DFT results

- monoclinic LiTl2IrO6 [P2_1/c], (0 1 0) surface: r²SCAN surface energy per unit area 0.80 J/m²
- monoclinic K2HgZn2SnTe6 [C2/c], (1 1 -2) surface: r2SCAN+rVV10 surface energy per unit area 0.33 J/m²
- Ta6InSb [Pm-3], (221) surface: r²SCAN surface energy per unit area 2.10 J/m²
- rhombohedral Pb4TeF6 [R-3m], (11-26) surface: r2SCAN+rVV10 surface energy per unit area 0.37 J/m²
- Zr3TiN4 [R-3m], (01-18) surface: r²SCAN surface energy per unit area 1.51 J/m²
- orthorhombic Cs2PbTe4 [Pnma], (1 0 1) surface: r2SCAN+rVV10 surface energy per unit area 0.29 J/m²
- Ti4SiC3 [R-3m], (01-15) surface: r²SCAN surface energy per unit area 2.28 J/m²
- trigonal CsTlBa2V2O8 [P3], (2-1-11) surface: r²SCAN surface energy per unit area 0.48 J/m²
- trigonal LiPd2Be15 [P3m1], (10-10) surface: r²SCAN surface energy per unit area 2.12 J/m²
- cubic PaB12 [Fm-3m], (1 1 1) surface: r²SCAN surface energy per unit area 3.06 J/m²
- CdZnIn4Sn2As8 [C2], (30-2) surface: r2SCAN+rVV10 surface energy per unit area 0.73 J/m²
- alpha-Ti3SiC2, (10-12) surface: r²SCAN surface energy per unit area 2.39 J/m²
- orthorhombic Hf7Cu10 [Cmce], (1 0 0) surface: r²SCAN surface energy per unit area 2.08 J/m²
- orthorhombic FeTe [Cmme], (0 0 1) surface: r²SCAN surface energy per unit area 0.05 J/m²
- trigonal NaTiWCo2As3 [P3m1], (0001) surface, non-spin-polarized: r²SCAN (remark: may be polar) surface energy per unit area 0.70 J/m²
- tetragonal Cu5CdSn2Te4Se4 [P-42m], (1 1 2) surface: PBEsol surface energy per unit area 0.39 J/m²
- monoclinic Ta5Nb4Ni28 [C2/m], (2 0 3) surface, non-spin-polarized: r²SCAN surface energy per unit area 2.89 J/m²
- orthorhombic Zn2BeO3 [Cmc2_1], (0 1 0) surface: r²SCAN surface energy per unit area 1.21 J/m²
- orthorhombic Sc3InO2 [Pmmn], (0 1 2) surface: r²SCAN surface energy per unit area 1.21 J/m²
- Pb2LuTaO6 [R3], (01-15) surface: r²SCAN surface energy per unit area 1.04 J/m²
- rhombohedral AgNbO3 [R-3], (10-14) surface: r²SCAN surface energy per unit area 0.57 J/m²
- orthorhombic Be2GeO4 [Pnma], (0 1 1) surface: r²SCAN surface energy per unit area 0.79 J/m²
- cubic LuRh2In [Fm-3m], (1 1 1) surface: r²SCAN surface energy per unit area 1.87 J/m²
- VMn2Co3Ge2P [Amm2], (140) surface: r²SCAN surface energy per unit area 1.62 J/m²